Simulation summary

* P replacing Ge in layer 2 at an amorphous Ti<sub>0.50</sub>(Si,Ge)0.50 contact to Si<sub>0.5</sub>Ge<sub>0.5</sub> (sample 1, site 4, nearest neighbours: 1 Ti, 2 Ge, 2 Si): PET-MAD (a learned potential, unrelaxed) segregation energy from the bulk -0.0463 eV
* substitutional P on Si site 2 (2 Ti and 3 Si neighbors) in layer 2 of the a-Ti<sub>0.50</sub>Si<sub>0.50</sub>/Si interface (sample 14): r²SCAN (our DFT code, on VASP's structure) segregation energy from the bulk -0.544 eV, shift of the electron barrier -0.103 eV
* Se-doped a-Ti<sub>0.33</sub>Si<sub>0.67</sub>/Si contact (sample 3, dopant on Si site 1 in plane 2, with 4 Si neighbors): r²SCAN (our DFT code, unrelaxed) segregation energy from the bulk -0.54 eV, shift of the electron barrier -0.595 eV
* Sb_Si in the film at the a-Ti<sub>0.50</sub>Si<sub>0.50</sub>/Si interface (sample 3, site 4, neighbors: 7 Ti, 3 Si): PET-MAD (a learned potential, unrelaxed) segregation energy from the bulk 1.24 eV
* S-doped a-Ti<sub>0.33</sub>Si<sub>0.67</sub>/Si contact (sample 2, dopant on Si site 1 in plane 1, with 4 Si neighbors): HSE06 with spin–orbit coupling segregation energy from the bulk -1.82 eV, shift of the electron barrier -0.488 eV
* Se replacing Ge in layer 1 at an amorphous Ti<sub>0.33</sub>(Si,Ge)0.67 contact to Si<sub>0.5</sub>Ge<sub>0.5</sub> (sample 2, site 3, nearest neighbours: 1 Ti, 2 Ge, 1 Si): HSE06 (VASP, unrelaxed) segregation energy from the bulk -1.73 eV, shift of the electron barrier -0.756 eV
* B_Ge in the film at the a-Ti<sub>0.50</sub>Ge<sub>0.50</sub>/Ge interface (sample 1, site 8, neighbors: 5 Ti, 2 Ge): PET-MAD (a learned potential, unrelaxed) segregation energy from the bulk -0.268 eV
* Sn_Si in the film at the a-Ti<sub>0.50</sub>Si<sub>0.50</sub>/Si interface (sample 23, site 3, neighbors: 5 Ti, 2 Si): r²SCAN (VASP, relaxed) segregation energy from the bulk -0.427 eV, shift of the electron barrier -0.0485 eV, volume added by the dopant 4.16 Å³
* In-doped a-Ti<sub>0.33</sub>Si<sub>0.67</sub>/Si contact (sample 2, dopant on Si site 1 in plane 4, with 4 Si neighbors): HSE06 with spin–orbit coupling segregation energy from the bulk -0.237 eV, shift of the electron barrier 0.454 eV
* C_Si on the film side of the a-Ti<sub>0.62</sub>(Si,Ge)0.38/Si<sub>0.5</sub>Ge<sub>0.5</sub> interface (sample 1, site 2, coordination: 5 Ti + 2 Ge): r²SCAN (VASP, relaxed) segregation energy from the bulk -1.53 eV, shift of the electron barrier -0.0285 eV, volume added by the dopant -2.29 Å³
* substitutional tin dopant at the a-Ti<sub>0.50</sub>(Si,Ge)0.50-on-Si<sub>0.5</sub>Ge<sub>0.5</sub> contact (wide sample 1, atomic layer 2, Si site 1, neighbouring atoms: 3 Ge and 1 Si): r²SCAN (VASP, relaxed, force limit: 0.01) segregation energy from the bulk -0.092 eV, shift of the electron barrier -0.0196 eV, volume added by the dopant 6.56 Å³
* S-on-Ge substitutional defect in the amorphous Ti<sub>0.62</sub>(Si,Ge)0.38 overlayer on Si<sub>0.5</sub>Ge<sub>0.5</sub> (contact sample 1, site 10, neighbouring atoms: 8 Ti and 1 Si): PET-MAD (a learned potential, unrelaxed) segregation energy from the bulk -2.48 eV
* As for Si in plane 3 (site 3, with 4 Si as neighbours) at a contact of amorphous Co0.50Si0.50 on Si, sample 2: r²SCAN (VASP, relaxed, force limit: 0.01) segregation energy from the bulk -0.715 eV, shift of the electron barrier -0.582 eV, volume added by the dopant 2.58 Å³
* Si-site Sb at the junction of amorphous Ti<sub>0.50</sub>(Si,Ge)0.50 with Si<sub>0.5</sub>Ge<sub>0.5</sub> (sample no. 11, layer 1, site no. 2, local environment: 2 Ge, 2 Si): r²SCAN (VASP, unrelaxed) segregation energy from the bulk -1.09 eV, shift of the electron barrier -0.565 eV
* In replacing Ge in layer 1 at an amorphous Ti<sub>0.62</sub>(Si,Ge)0.38 contact to Si<sub>0.5</sub>Ge<sub>0.5</sub> (sample 3, site 3, nearest neighbours: 3 Ti, 1 Ge, 2 Si): HSE06 with spin–orbit coupling segregation energy from the bulk -0.629 eV, shift of the electron barrier 0.008 eV
* Ga for Si in plane 3 (site 1, with 1 Ge and 3 Si as neighbours) at a contact of amorphous Ti0.33(Si,Ge)0.67 on Si0.5Ge0.5, sample 3: HSE06 with spin–orbit coupling segregation energy from the bulk 0.00250 eV, shift of the electron barrier 0.709 eV
* sample 3 of the contact of amorphous Ti<sub>0.50</sub>(Si,Ge)0.50 on Si<sub>0.5</sub>Ge<sub>0.5</sub> with Ge replaced by B at plane 3, site 3 (2 Ge and 2 Si neighbours): HSE06 with spin–orbit coupling segregation energy from the bulk -0.412 eV, shift of the electron barrier 0.439 eV
* Ga for Si in plane 1 (site 1, with 1 Zr and 4 Si as neighbours) at a contact of amorphous Zr0.50Si0.50 on Si, sample 1: PET-MAD (a learned potential, unrelaxed) segregation energy from the bulk -0.294 eV
* substitutional Ga on Si site 4 (1 Ti and 4 Si neighbors) in layer 2 of the a-Ti<sub>0.50</sub>Si<sub>0.50</sub>/Si interface (sample 19): r²SCAN (VASP, relaxed, force limit: 0.01) segregation energy from the bulk -0.883 eV, shift of the electron barrier 0.322 eV, volume added by the dopant 0.940 Å³
* B-doped a-Ni<sub>0.50</sub>Si<sub>0.50</sub>/Si contact (sample 1, dopant on Si site 2 in plane 3, with 4 Si neighbors): r²SCAN (VASP, relaxed, k points: 4) segregation energy from the bulk -0.38 eV, shift of the electron barrier 0.392 eV, volume added by the dopant -10.3 Å³
* As for Si in the film (site 7, with 4 Ti, 2 Ge and 2 Si as neighbours) at a contact of amorphous Ti0.33(Si,Ge)0.67 on Si0.5Ge0.5, sample 4: r²SCAN (VASP, relaxed) segregation energy from the bulk -0.979 eV, shift of the electron barrier -0.0226 eV, volume added by the dopant 2.83 Å³
* Ga_Si in the film at the a-Ni<sub>0.50</sub>Si<sub>0.50</sub>/Si interface (sample 3, site 10, neighbors: 7 Ni, 2 Si): r²SCAN (VASP, relaxed) segregation energy from the bulk -0.737 eV, shift of the electron barrier 0.0177 eV, volume added by the dopant 0.978 Å³
* Ga for Ge in the film (site 11, with 8 Ti and 1 Ge as neighbours) at a contact of amorphous Ti0.50Ge0.50 on Ge, sample 1: HSE06 with spin–orbit coupling segregation energy from the bulk 0.181 eV, shift of the electron barrier -0.00967 eV
* P-doped a-Zr<sub>0.50</sub>Si<sub>0.50</sub>/Si contact (sample 3, dopant on Si site 1 in plane 1, with 4 Si neighbors): HSE06 with spin–orbit coupling segregation energy from the bulk -0.769 eV, shift of the electron barrier -0.145 eV
* substitutional Sn on Si site 1 (1 Hf and 4 Si neighbors) in layer 2 of the a-Hf<sub>0.50</sub>Si<sub>0.50</sub>/Si interface (sample 3): r²SCAN (VASP, relaxed, k points: 4, spin orbit: False) segregation energy from the bulk 0.00298 eV, shift of the electron barrier 0.0108 eV, volume added by the dopant 9.93 Å³
* arsenic atom replacing silicon at film site 11, with 4 titanium and 3 silicon neighbours, in wide sample 5 of an amorphous Ti<sub>0.50</sub>Si<sub>0.50</sub> contact to silicon: HSE06 with spin–orbit coupling segregation energy from the bulk -0.48 eV, shift of the electron barrier 0.0162 eV